First-principles data

With r2SCAN, we obtain for N substituting for O adjacent to Li substituting for Ga (N_O–Li_Ga) in monoclinic Ga₂O₃ (remark: Li_Ga–N_O(+5) has rearranged away from the named sites; the host may rearrange around Li_Ga–N_O(+5); Li_Ga–N_O(+5) may not be converged) a pair binding energy (energy cost of separating the pair) for Li_Ga¹⁺ + N_O⁴⁺ → (Li_Ga-N_O)⁵⁺ of 3.37 eV.
With r2SCAN+rVV10, we obtain for Ca₂RhSi (No. 160) a first-neighbor distance r(Rh–Si) of 2.36 Å, a first-neighbor distance r(Ca–Rh) of 3.07 Å and a first-neighbor distance r(Ca–Si) of 3.07 Å.
With r2SCAN, we obtain for an electron trapped by its own lattice distortion in majindeite (Mg₂Mo₃O₈) a trapping energy of 0.31 eV, a depth of the level below the bottom of the conduction band of 0.74 eV and an energy cost of the lattice distortion of 0.43 eV.
Calculations on a (1 1 2̄)-oriented Co₁₃Ir₂ surface (No. 2) (top layer Co₁₃Ir₂, then Co₁₃Ir₂) with r2SCAN yield a surface energy per unit area of 2.28 J/m².
With HSE06, we obtain for N substituting for O (N_O) in wolframite InNbO₄ (Wyckoff position 4g (0.29, 0.4, 0.06)) a ZPL position for electron capture by a center of charge 0 of 2.77 eV, a lattice relaxation energy for electron capture by the 0 charge state of 1.31 eV, an average phonon energy ⟨ħω⟩ for electron trapping at a defect of charge 0 of 59 meV, a lower-bound estimate of the Huang–Rhys parameter S for electron trapping in charge state 0 of 22.2, a configuration-coordinate crossing-point barrier for electron capture by the 0 charge state of 0.41 eV and a luminescence band maximum for radiative capture of an electron by the defect with charge 0 of 1.46 eV.
With r2SCAN with HSE06 band edges, we obtain for a H interstitial defect (Hᵢ) in RuP₃ (No. 2) (defect formation energy minimized over growth conditions) a defect formation energy with E_F halfway between the VBM and CBM of 1.44 eV.
With r2SCAN+U+rVV10, we obtain for CaFe2Cl6 (C2/m) a first-neighbor distance r(Fe–Cl) of 2.48 Å and a first-neighbor distance r(Ca–Cl) of 2.70 Å.
With r2SCAN+rVV10, we obtain for a (112̄0)-oriented Cu₃NbTe₃Se surface (No. 160) (top layer half a plane of Cu₂Te₂, then CuNbTeSe, from the bulk band edges) an ionization potential of 4.53 eV.
With r2SCAN, we obtain for a randomly substituted solid solution of InₓRh₁₋ₓN (x = 0.938) (No. 186) an average In–N nearest-neighbor distance of 2.17 Å and an average Rh–N nearest-neighbor distance of 2.03 Å.
Calculations on a (1 0 2̄)-oriented SrBON surface (No. 14) (top layer O, then B, from the bulk band edges) with r2SCAN yield a conduction band minimum below the vacuum level of 0.88 eV.
Calculations on a (101̄0)-oriented 8H-SiC surface (top layer half a plane of Si₂C₂, then Si₃C₃) with r2SCAN yield a mean tensile surface stress (τ_11 + τ_22)/2 of 3.1 N/m.
Calculations on the oxygen–phosphorus anti-site defect pair in alpha-Cu₂P₂O₇ (charge: 0) with r2SCAN (remark: ends as another defect, in which an exchanged atom lies far from the site that it was given) yield a site-exchange energy for two neighboring atoms of 10.91 eV.